amorphous Al2O3 with 7.2 OH per nm², Mg atom (bonded to 2 C, and to 4 O of the surface) of adsorbed MgCp2 (with a ligand detached from its metal), coverage 0.90 per nm² by r2SCAN+rVV10 (remark: one small patch, and a learned potential made the glass; the surface is metastable, as it has a lower form; partly dissociated, with a bond stretched by over 18%; a bond of the surface opens) → smallest bond length d(Mg–C) 2.29 Å, maximum Mg–C bond length 2.47 Å, d_min(Mg_ads–O_surf) 2.03 Å, d_max(Mg–O) to the surface 2.27 Å, z coordinate relative to the highest non-hydrogen atom of the slab without adsorbate -0.5 Å